SbF<sub>3</sub> (#62); r2SCAN+D3(BJ); mean electron effective mass: 2.93 m_e
LaAlZrO<sub>5</sub> (#38), pressure: 6 GPa; DFT-LDA; mean electron effective mass: 0.60 m_e